{"compound": "S6Sn2Ti", "system": "isolated sheet", "method": "rev-vdW-DF2", "remark": "doubtful: it includes the strain energy of another functional's geometry", "ΔEf [eV atom⁻¹]": -0.7}
{"compound": "MnS2Zn", "space_group": "P4/mmm, no. 123", "method": "LDA", "ΔEf [eV atom⁻¹]": -0.5}
{"compound": "TiCuSb", "space_group": "P63/mmc", "method": "PBE", "ΔEf [eV atom⁻¹]": -0.2}
{"compound": "N3NbTiZr", "space_group": "Imm2, no. 44", "method": "rev-vdW-DF2", "remark": "doubtful: it includes the strain energy of another functional's geometry", "ΔEf [eV atom⁻¹]": -1.7}